Computed values

crystal	space group	functional	bulk modulus K [GPa]
BaRh₂GaAs	I4mm, no. 107	HSE	68